DFT results

DFT (r2SCAN) run on Be₂YSi₂ (space group C2/m, #12), without spin polarization finished: mass density = 3.68 g/cm3, cohesive energy Ec = 4.55 eV atom⁻¹, D(EF) = 0.34 per eV per atom
DFT (r2SCAN) run on MoSrRa₂O₆ (space group C2/m, #12) finished: mass density = 7.44 g/cm3, cohesive energy Ec = 5.56 eV atom⁻¹
r2SCAN+rVV10 run on YO₃H₃ (space group Pmn2₁, #31) finished: mass density = 3.63 g/cm3, cohesive energy Ec = 4.95 eV atom⁻¹; vs experiment: YO3H3 (P63/m): density 3.9 g/cm³
DFT (r2SCAN) run on K₃BP₂ (space group C2/c, #15) finished: mass density = 1.73 g/cm3, ΔE vs. competing phases = 20 meV atom⁻¹, cohesive energy Ec = 3.12 eV atom⁻¹; vs experiment: K3BP2 (monoclinic): density 1.802 g/cm³ (single crystal, X-ray density)
DFT (PBEsol) run on NaCo3Se6 (space group P-31m) finished: mass density = 5.22 g/cm3, D(EF) = 0.60 per eV per atom
r2SCAN+rVV10 run on CuBiSBr₂ (space group Cmcm, #63) finished: mass density = 6.58 g/cm3, ΔE vs. competing phases = 60 meV atom⁻¹, cohesive energy Ec = 3.07 eV atom⁻¹
r2SCAN+rVV10 run on CrBiCs₂S₄ (space group R3̄m, #166) finished: mass density = 5.18 g/cm3, cohesive energy Ec = 3.54 eV atom⁻¹
r2SCAN+rVV10 run on CaAuSb (space group P63mc) finished: mass density = 8.15 g/cm3, ΔE vs. competing phases = -112 meV atom⁻¹, cohesive energy Ec = 3.85 eV atom⁻¹, D(EF) = 0.02 per eV per atom
DFT (r2SCAN) run on tetragonal NbDyO₄ finished: mass density = 7.17 g/cm3, ΔE vs. competing phases = -111 meV atom⁻¹
DFT (r2SCAN) run on BeCaF₄ (space group I4₁/amd, #141) finished: mass density = 2.89 g/cm3, ΔE vs. competing phases = -32 meV atom⁻¹, cohesive energy Ec = 5.47 eV atom⁻¹
DFT (r2SCAN) run on Pt₅Li₄O₁₂ (space group P2/m, #10) finished: mass density = 8.65 g/cm3, ΔE vs. competing phases = 75 meV atom⁻¹, cohesive energy Ec = 4.33 eV atom⁻¹
DFT (r2SCAN) run on Mg₃SbAs (space group P3m1, #156) finished: mass density = 3.78 g/cm3, ΔE vs. competing phases = 50 meV atom⁻¹, cohesive energy Ec = 2.72 eV atom⁻¹
r2SCAN+U run on Rb2LiFeMo3O12 (space group Pnma) finished: mass density = 3.89 g/cm3, ΔE vs. competing phases = 1 meV atom⁻¹
DFT (PBE) run on HBSO₅ (space group I2₁2₁2₁, #24) finished: mass density = 2.27 g/cm3, ΔE vs. competing phases = 61 meV atom⁻¹, cohesive energy Ec = 4.85 eV atom⁻¹
DFT (r2SCAN) run on PbPdLi₂ (space group F4̄3m, #216) finished: mass density = 8.02 g/cm3, ΔE vs. competing phases = -25 meV atom⁻¹, cohesive energy Ec = 2.98 eV atom⁻¹, D(EF) = 0.33 per eV per atom
r2SCAN+rVV10 run on Ra7SrO8 (space group P4/mmm) finished: mass density = 8.33 g/cm3, ΔE vs. competing phases = 31 meV atom⁻¹, cohesive energy Ec = 4.91 eV atom⁻¹
r2SCAN+U+rVV10 run on RbMoBr3 (space group C2/c) finished: mass density = 4.23 g/cm3, ΔE vs. competing phases = 108 meV atom⁻¹
DFT (r2SCAN) run on RbClO₄ (space group Pnna, #52) finished: mass density = 2.85 g/cm3, ΔE vs. competing phases = 43 meV atom⁻¹, cohesive energy Ec = 2.95 eV atom⁻¹; vs experiment: RbClO4 (orthorhombic, Pnma): density 3.014 g/cm³ (single crystal)
r2SCAN+U run on wolframite-type MnReO4 (space group P2/c) finished: mass density = 7.41 g/cm3, ΔE vs. competing phases = 13 meV atom⁻¹, D(EF) = 0.31 per eV per atom
r2SCAN+U run on FeMnAcSrO₆ (space group P4/nmm, #129) finished: mass density = 7.26 g/cm3, ΔE vs. competing phases = 35 meV atom⁻¹, D(EF) = 0.10 per eV per atom
DFT (r2SCAN) run on Y4CdSi3O13 (space group P63) finished: mass density = 4.95 g/cm3, cohesive energy Ec = 6.62 eV atom⁻¹
DFT (r2SCAN) run on full-Heusler Fe2NbGa (space group Fm-3m) finished: mass density = 8.42 g/cm3, ΔE vs. competing phases = 91 meV atom⁻¹, cohesive energy Ec = 4.79 eV atom⁻¹, D(EF) = 0.39 per eV per atom
DFT (r2SCAN) run on BeCo₂Hf (space group Fm3̄m, #225) finished: mass density = 10.31 g/cm3, ΔE vs. competing phases = 152 meV atom⁻¹, cohesive energy Ec = 5.10 eV atom⁻¹, D(EF) = 0.30 per eV per atom
DFT (r2SCAN) run on Ni₂YB₂ (space group C2/c, #15), without spin polarization finished: mass density = 6.30 g/cm3, cohesive energy Ec = 5.76 eV atom⁻¹, D(EF) = 0.439 per eV per atom